First-principles data

Calculations on ZnCdSn3O8 (Cm) (+1.5% uniaxial strain along [010], other dimensions held) with GGA-PBEsol (remark: doubtful) yield a one-third of the trace of the high-frequency dielectric tensor of 4.519 and an orientationally averaged refractive index in the long-wavelength limit of 2.126.
With r2SCAN+D3(BJ)-ATM, we obtain for CsNaMgO2 (C2/c, No. 15) a one-third of the trace of the high-frequency dielectric tensor of 3.184 and an orientationally averaged refractive index in the long-wavelength limit of 1.784.
With GGA-PBEsol, we obtain for Cs2AgCl7 (I4/mmm, No. 139) (under uniaxial strain of +0.8% in the [001] direction) (remark: doubtful) a one-third of the trace of the high-frequency dielectric tensor of 5.750 and an orientationally averaged refractive index in the long-wavelength limit of 2.398.
Calculations on NaLi2N9 (C2/m, No. 12) with r²SCAN yield a one-third of the trace of the high-frequency dielectric tensor of 2.582 and an orientationally averaged refractive index in the long-wavelength limit of 1.607.